Simulation summary

bond scission in CCHCHCCHC* to give CHCCHCHC* and a carbon adatom on Rh(111) with a pre-existing nitrogen adlayer of 4.0 atoms per nm², simulation cell of 1.01 nm² in the surface plane
functional: RPBE//rev-vdW-DF2
remark: not checked against measurements; the layer rearranges into a higher form than its reference, and a lower one may exist
reaction energy with each species adsorbed separately: 0.02 eV

the reaction RuCl2(CO)2* → RuCl2(CO)* + CO* on Ru(0001) precovered with 9.8 O per nm², 1.02 nm² cell
functional: RPBE//rev-vdW-DF2
remark: the layer rearranges into a higher form than its reference, and a lower one may exist; the barrier may be too high, as the path starts above the reactants' lowest state
reverse barrier height, Eb,rev, from products at infinite separation on the surface: 0.98 eV

alpha-quartz SiO2 (space group P3221), Zr on Si's site next to a vacancy of O, charge 0, atom: Si with 3 O at 1.65 to 1.66 Å, 1.5 Å from the defect
functional: r2SCAN ΔSCF
remark: such values missed their lab check; the frozen core may make Si's shifts 10 to 20% too large
Si 2p core-level shift (CLS) referenced to the ideal bulk crystal: -1.65 eV
initial-state contribution to the Si 2p core-level shift relative to the perfect crystal: -0.97 eV
final-state term of the Si 2p CLS (referenced to the defect-free bulk): -0.68 eV

one Pt atom on free-standing monolayer h-BN with a six-atom hole (one ring), adsorption site, 66-atom periodic sheet
functional: HSE06+rVV10 on r2SCAN+rVV10 geometries
HOMO energy relative to the vacuum level on the atom's side: -5.81 eV
LUMO energy relative to the vacuum level on the atom's side: -2.78 eV

clean monoclinic HfO2(-111) surface, one impact of a neutral 35 eV Ar atom, incident along the normal, on a line that passes 0.80 Å from O 1.2 Å below the top and 1.59 Å from Hf 1.2 Å below the top, slab at 0 K
functional: r2SCAN molecular dynamics
remark: one trajectory, not a mean
maximum penetration depth of Ar below the topmost surface atom (negative if above it): 1.17 Å
projectile–Hf distance of closest approach: 1.77 Å
projectile–O distance of closest approach: 1.62 Å
maximum O recoil energy in the slab: 10.39 eV
maximum Hf recoil energy in the slab: 4.24 eV

the Σ51 (551)[1-10] symmetric tilt grain boundary in CsCl-type NiAl
functional: LAK + Landauer transport
remark: the same calculation in r2SCAN missed its lab check on pure metals' clean boundaries; may depend on the cell's size
resistance-area product: 0.487 fΩ m²
⟨R⟩, average electron reflection probability: 33.6 %
Landauer conductance per unit cross-sectional area: 0.6888 ×10¹⁵ S/m²

ligand redistribution InF3(g) + SiH2Cl2(g) → InClF2(g) + SiH2ClF(g)
functional: CCSD(T)//ωB97X-D3(BJ)
remark: not checked against measurements
ΔrH(298 K): -109.2 kJ/mol

cesium oxide Cs7O (space group P-6m2), crystal structure from r2SCAN
functional: HSE06 + Boltzmann transport with a constant relaxation time
remark: the same calculation in r2SCAN missed its lab check on Hall coefficients for a constant mean free path
low-field ordinary Hall constant at 295 K for a field applied along the a direction (positive if hole-like): -15.8 ×10⁻¹⁰ m³/C
ordinary Hall resistivity per unit field ρH/B at 295 K for weak B along c (negative for electron-like conduction): -4.42 ×10⁻¹⁰ m³/C
orientationally averaged weak-field ordinary Hall coefficient at 295 K: -12.0 ×10⁻¹⁰ m³/C

Hf-doped SrTiO3 perovskite (6 Hf replacing Ti per 8 f.u.), single stress-free SQS, space group P21, pseudocubic axes a ≤ b ≤ c, single-domain response at 0 K and constant strain
functional: LDA
remark: the same calculation in r2SCAN+rVV10 missed its lab check; the cell is polar, so this may be a frozen ferroelectric's response; omits the quantum motion that keeps real SrTiO3 non-polar
lowest principal static k-value: 31.3
second-largest eigenvalue of the total (electronic + ionic) dielectric tensor: 35.8
largest eigenvalue of the static dielectric tensor: 47.5

perovskite CaTiO3, (110) film clamped to the lattice of SrRuO3, space group Pna21
functional: r2SCAN+rVV10
remark: not checked against measurements
effective coordination number (ECoN) of Ti: 5.7
maximum Ti displacement from the ideal position: 0.12 Å
maximum O displacement from the ideal position: 0.46 Å

zinc-blende InAs (space group F-43m), interstitial H, charge +1
functional: GGA-PBEsol
remark: the host's gap nearly or wholly closes in this functional; rough, as an atom is too loosely held to be harmonic
bond-stretching force constant k between H and its nearest As neighbor: 13.2 eV/Å²
bond-stretching force constant k between H and its nearest In neighbor: 0.7 eV/Å²
k_stretch(H–In) for the 2nd–4th closest In atoms to H: 0.0 eV/Å²

Ni(111) with adsorbed SiH3OC(CH3)(CHC(CH3)(O))
functional: optB88-vdW//rev-vdW-DF2
remark: the same calculation in rev-vdW-DF2 missed its lab check; a lower, chelated state may have been missed; some starts fell apart, so it may be short-lived
adsorption energy (negative values indicate binding): -0.94 eV
ΔE_form (ref. CH4(g), H2O(g), SiH4(g), H2(g)): 4.06 eV

gaseous GaMe3(PH3), name: trimethyl(phosphine)gallium
functional: binary-encounter-Bethe (BEB) theory on Hartree-Fock orbitals with an ωB97M-V threshold
remark: not checked against measurements
kiz (Maxwellian, Te = 2 eV): 5.6e-16 m³/s
kiz (Maxwellian, Te = 3 eV): 4.1e-15 m³/s
kiz (Maxwellian, Te = 5 eV): 2.5e-14 m³/s
kiz (Maxwellian, Te = 10 eV): 1.3e-13 m³/s

gaseous Si(SiH3)3, name: tris(silyl)silicon
functional: binary-encounter-Bethe (BEB) theory on Hartree-Fock orbitals with an ωB97M-V threshold
remark: not checked against measurements
total electron-impact ionization cross section at 8 eV: 0.0601 Å²
total electron-impact ionization cross section at 10 eV: 0.473 Å²
total electron-impact ionization cross section at 12 eV: 1.29 Å²
total electron-impact ionization cross section at 15 eV: 3.59 Å²
total electron-impact ionization cross section at 20 eV: 7.95 Å²
total electron-impact ionization cross section at 30 eV: 13.6 Å²

gas-phase dissociation ZnCl2(NMe3)⁻ → ZnCl(NMe3)⁻ (as loosely held pieces) + Cl
functional: ωB97M-V//ωB97X-D3(BJ)
remark: not checked against measurements
dissociation energy at 0 K: 3.54 eV

gaseous GeH3F⁻, doublet, anion of: fluorogermane
functional: ωB97X-D3(BJ)
remark: the ion is at best metastable
zero-point vibrational energy (ZPVE): 0.577 eV
lowest harmonic vibrational wavenumber: 379 cm⁻¹
highest harmonic vibrational frequency: 1990 cm⁻¹

reactant-side complex (gas-phase addition, VOCl3 + BH3 → VH(BH2O)Cl3), singlet state
functional: PW6B95-D3(BJ)//ωB97X-D3(BJ)
remark: not checked against measurements
ΔH(298 K) relative to separated reactants: -66.9 kJ/mol

anatase TiO2 with 4 Sn for Ti in 8 formula units, one quasi-random cell, stress-free, space group P2221, the ideal anatase cell's axes a ≤ b
functional: LDA
remark: the same calculation in PBEsol on the r2SCAN+rVV10 structure missed its lab check
electronic dielectric constant along a: 5.19
ε^∞_bb: 5.19
ε∞ along c: 5.04

CH3CH(CH3)OH(ads) on Cu(111)
functional: rev-vdW-DF2
remark: this method missed its lab check
adsorption energy (negative values indicate binding): -0.54 eV
formation energy E_f with respect to gaseous CH4, H2O and H2: 1.59 eV

diamond cubic Si (space group Fd-3m), interstitial Fe next to interstitial H, charge +2, spin 3/2, about Cs symmetry, nucleus: Si with 4 Si at 2.34 to 2.36 Å, 4.79 Å from the atom with the most spin, mean of 2 alike
functional: DD-PBE0 on HSE06 geometries
remark: the isotropic part lacks core polarization
²⁹Si isotropic hyperfine coupling constant: -1.22 MHz
anisotropic ²⁹Si hyperfine constant b (A∥ = a + 2b): -1.13 MHz

N-transfer step from adsorbed CH3C(C)N to the Co(0001) surface, CH3C(C)N* → CH3CC* + N*
functional: optB88-vdW//rev-vdW-DF2
remark: the same calculation in rev-vdW-DF2 missed its lab check
transition-state energy relative to the adsorbed reactant: 0.89 eV

ZrO2:(Y,Nb) in the polar Pca2₁ phase, on 12.5% and 12.5% of cation sites respectively, stress-free, Zr24Y4Nb4O64 SQS supercell, one configuration
functional: r²SCAN
remark: not checked against measurements
average high-frequency dielectric constant ε∞: 5.08

Sc adsorbed on free-standing single-layer h-BN
functional: dielectric-dependent range-separated hybrid r2SCAN
thermodynamically stable charge state with the Fermi level at mid-gap: 1 e
upper limit of the stable charge-state range: 2 e
lowest accessible stable charge state q: -1 e

gaseous VCl3(NCO)
functional: PBE0-D3(BJ)
r(V-Cl) between the central atom and the ligand: 2.130 Å
r(V-N) between the central atom and the ligand: 1.810 Å
q_IAO of the central V: 1.25 e
atoms-in-molecules (AIM) charge of the central V atom: 1.95 e

Ru monomer on W(110) with a quarter of the first-layer atoms replaced by Ge
functional: r2SCAN+rVV10
remark: the added element's arrangement is assumed
d_min(adatom–W) at the saddle point of the lowest-energy hopping path: 2.25 Å
height above the topmost atom of the clean surface at the saddle point of the lowest-barrier hop: 1.43 Å
Bader charge at the saddle point for the most favorable hop: -0.45 e
abs(ms) of the adatom from Hirshfeld partitioning, saddle point of the lowest-barrier hop: 0.24 μB

Σ25 (430)[001] symmetric tilt grain boundary in rock-salt TiN
functional: r²SCAN
remark: not checked against measurements
grain boundary energy per unit area: 1.936 J/m²
Vxs/A: 0.36 Å

Ir(111), with a quarter layer of O in fcc hollows (2×2), Ti atom (bonded to 4 N, and to O of the surface) of intact adsorbed Ti(NMe2)4, coverage 0.98 per nm²
functional: PBEsol ΔSCF on r2SCAN+rVV10 geometries
remark: its lab check passed, but had no case like this; partly dissociated, with a bond stretched by over 18%; its calibration, in a metal, may not carry over; less sure for a transition metal in a compound
Ti 2p3/2 core-electron binding energy (CEBE) from EF on a scale anchored to one measured line: 455.09 eV

glassy InGaZnO4, O atom (bonded to 2 In and 2 Ga at 1.89 to 2.31 Å), sample 2, generated by quenching, no defect introduced
functional: r²SCAN
remark: such values missed their lab check; a learned potential made the glass
¹⁷O NMR quadrupolar coupling parameter C_Q: -2.36 MHz
EFG asymmetry parameter η: 0.52

wurtzite aluminum nitride, Zr replacing Al, spin-polarized, total moment 0 μB at charge state +1 and 1 μB at charge state 0
functional: HSE
(0/1+) thermodynamic transition level above the valence band edge: 4.58 eV
(0/1+) thermodynamic transition level below the conduction band edge: 1.01 eV

fluorinated wurtzite ZnO(10-10), with 11.9 F per nm², O atom (in CHO2; bonded to C, and to Zn of the surface) of reacted HCOOH (split into CHO2 (on Zn) and H (on O)), adsorbed at a surface density of 0.75 × 10¹⁴ per cm²
functional: PBEsol ΔSCF on r2SCAN+rVV10 geometries
remark: its lab check passed, but had no case like this; the surface is metastable, as it has a lower form; other products may be lower
O 1s core-electron binding energy (CEBE) from the adsorbate-free substrate's vacuum level on a scale anchored to one measured line: 538.70 eV
O 1s binding energy shift relative to the substrate peak: 1.50 eV

clean Si(001)-2×1, reaction AsH3(g) → AsH2* + H* (dissociative adsorption; AsH2 goes to the Si atom and H to the P atom) at the two atoms of one dimer (bare Si and bare P), 2.36 nm² cell
functional: r2SCAN+rVV10
formed As-Si bond length in the final state (FS): 2.38 Å
formed H-P bond length in the final state (FS): 1.42 Å

germanium–mercury neutral-atom pair in isolation, ΔE = E_pair − ΣE_atom, lowest electronic state identified
functional: scalar-relativistic LDA
remark: not checked against measurements
pair interaction energy at an interatomic distance of 0.8 Å: 541.5 eV
pair interaction energy at an interatomic distance of 0.9 Å: 335.9 eV
pair interaction energy at an interatomic distance of 1 Å: 210.9 eV
pair interaction energy at an interatomic distance of 1.1 Å: 131.8 eV
pair interaction energy at an interatomic distance of 1.2 Å: 82.59 eV
pair interaction energy at an interatomic distance of 1.3 Å: 52.01 eV